{"formula": "Be-doped 3C-SiC (F-43m) with 3.12% of the C sites substituted (1.5×10²¹ cm⁻³)", "case": "periodically repeated neutral impurity with -42m point symmetry, at the pure host's r2SCAN lattice constants, SOC not included", "xc": "TASK on r²SCAN geometries", "remark": "not checked against measurements; another form is close in energy, and other methods may prefer it; the valence band edge is ill-defined", "calculated centroid of the second-lowest minority-spin impurity band in the band gap, measured from the valence band maximum [eV]": 1.74, "calculated lowest energy of the second-lowest minority-spin intragap impurity band above the VB edge [eV]": 1.43, "calculated second-lowest minority-spin in-gap impurity band, top above E_VBM [eV]": 2.01, "filling of the second-lowest minority-spin impurity band in the gap [%]": 0.0, "beryllium fraction of the 2nd-lowest minority-spin impurity band in the gap [%]": 24, "proportion of the second-lowest in-gap impurity band localised on the neighbours of Be (minority spin) [%]": 34}